At the r2SCAN meta-GGA level, interstitial O near the interface of Al2O3 on As-terminated In0.5Ga0.5As(001) (3.1 Å into the In0.5Ga0.5As from interface 1, the upper As-terminated (001) face of In0.5Ga0.5As against Al2O3, bonded to 1 As + 1 Ga at charge 0, bonded to 1 Al + 1 Ga at charge -2) (remark: one site in one model; shallow levels aren't counted) shows a charge state stable throughout the band gap of In$_{0.5}$Ga$_{0.5}$As of 0.00 e.